Computed values

formula & case & theory & remark & ¹⁷O quadrupolar coupling constant C_Q [MHz] \\
\hline
a-InGaZnO (In:Ga:Zn = 5:1:3) & O atom (bonded to 1 In and 2 Ga at 1.85 to 2.24 Å), sample 3, generated by quenching, no defect introduced & r2SCAN with semicore states & such values missed their lab check; a learned potential made the glass & -4.79 \\
amorphous InGaZnO4 & O atom (bonded to 2 In, 1 Ga and 1 Zn; 3.11 Å from the defect) at an O vacancy holding one H (charge +1; as H on metal; the missing O was bonded to 1 In, 1 Ga and 1 Zn; nearest metals Zn at 1.9 Å, Ga at 2.0 Å, In at 2.2 Å, Ga at 2.6 Å and Ga at 2.9 Å) & LAK on r2SCAN geometries & such values missed their lab check; a learned potential made the glass & -1.49 \\